DFT results

We ran r2SCAN+rVV10 on the (010) surface plane of Sc$_7$Co$_2$S$_2$ [#44] (13.5 Å slab) and found that its specific surface energy is 2.1 J m⁻².

We ran HSE06 hybrid DFT on InAl4AsSb2P2 [Imm2] and found that its mean interatomic distance between phosphorus and its 4 nearest neighbouring atoms is 2.453 Å.

We ran r2SCAN meta-GGA on Fe substituting for Mo (site 2 of 3) in Hf3Nb2Mo3C4 [P3m1] (1 in 12) and found that its length of lattice vector a is 3.133 Å, its length of lattice vector c is 19.91 Å, its doped-site bond distance d$_{avg}$, averaged over the 6 nearest neighbours is 2.200 Å and its per-atom volume change ΔV/V$_0$ is -0.131 %.

When the (100) surface plane of CaZrV$_2$O$_8$ [#119] (10.5 Å slab) is calculated with HSE06 hybrid DFT, the electron affinity (EA) is 4.4 eV.

When RhPt$_4$Al$_5$ [#83] is calculated with r2SCAN meta-GGA, the DOS within ~0.4 eV of E$_F$ is 0.340 states/eV per atom.

We ran r2SCAN+SOC on Pb incorporated on the Al sublattice (next to 7 Al, 3 Ir and 1 Ti) in TiIr$_2$Al$_8$ [#71] (with 6.25% lead) (remark: doubtful: the average over energy may be far from the value at the Fermi level itself, and can even change the other way) and found that its DOS within ~0.4 eV of E$_F$ is 0.240 states/eV per atom.

When Hf2Ta2C3 [C2/m] is calculated with r2SCAN meta-GGA, the DOS within ~0.2 eV of E$_F$ is 0.276 states/eV per atom.

We ran BEEF-vdW on Ge incorporated on the Sn sublattice (site 5 of 5) in Zr$_4$NbNi$_5$Sn$_5$ [#160] (on 1 of 15 sublattice sites) (remark: doubtful: it includes the strain energy of another functional's geometry) and found that its ΔE$_{sub}$ is -0.1 eV.

When CaAuPb$_2$ [#129] is calculated with DFT (PBEsol), the atomic volume is 26 Å³ per atom.

When Se incorporated on the Te sublattice in Hf$_5$Te$_4$ [#87] (on 1 of 12 sublattice sites) is calculated with r2SCAN meta-GGA, the length of lattice vector a is 10.71 Å, the length of lattice vector c is 3.759 Å, the doped-site bond distance d$_{avg}$, averaged over the 6 nearest neighbours is 2.800 Å and the per-atom volume change ΔV/V$_0$ is -1.077 %.

We ran MACE-MPA-0 (machine-learned potential) on Sc$_2$Zn$_3$In$_3$ [#47] and found that its ΔE$_f$ is -0.3 eV atom⁻¹.

When the (10-10) surface plane of MgPb$_3$S$_2$Se$_2$ [#166] (5.9 Å slab) is calculated with HSE06 hybrid DFT, the average nearest-neighbor distance is 2.649 Å, the geometric slab thickness excluding atomic radii is 6.375 Å and the shortest interatomic contact is 2.416 Å.

We ran HSEsol on neutral Al on the Au site (site 1 of 3) in Ba$_4$Au$_3$Al [#25] (simulation box of 32 atoms) and found that its DOS within ~0.4 eV of E$_F$ is 0.663 states/eV per atom.

We ran WC on Fe$_2$PtPdNi$_2$ [#123] and found that its DOS within ~0.2 eV of E$_F$ is 1.117 states/eV per atom, its spin polarization around the Fermi energy is -65.16 % and its maximum local spin moment is 2.855 μ_B.

We ran HSE06 hybrid DFT on Sn substituting for Bi (site 1 of 2) in Sc4AsSbBi2 [P2/m] (1 in 8) and found that its DOS within ~0.4 eV of E$_F$ is 0.181 states/eV per atom.

We ran r2SCAN meta-GGA on a (100)-oriented slab of SrCu$_2$As$_2$ (approximately 11 Å thick, indexed in the ordered unit cell, with Ni on the outermost Cu sites) and found that its computed band gap E$_g$ is 0.0 eV.